Simulation summary

Within PBEsol, CrN (space group I4/mmm) (-1.2% biaxial strain in the (100) plane) (remark: doubtful) is found to have a D(E) averaged from about 0.4 eV below to about 0.4 eV above E_F of 0.643 states/eV per atom. Mg₂Pt (space group P6₂22) (under biaxial strain of +2% in the (101̄0) plane) was studied in WC, where its D(E) averaged from about 0.4 eV below to about 0.4 eV above E_F equals 0.347 states/eV per atom. Hf₃Ta₃BC₅ (space group Cm) was studied in PBEsol, where its D(E) averaged from about 0.4 eV below to about 0.4 eV above E_F equals 0.269 states/eV per atom. Within PBE, HfRuTi₂O₈ (space group P2) is found to have a D(E) averaged from about 0.4 eV below to about 0.4 eV above E_F of 0.281 states/eV per atom and a largest single-site spin moment (m_max) of 1.082 μ_B.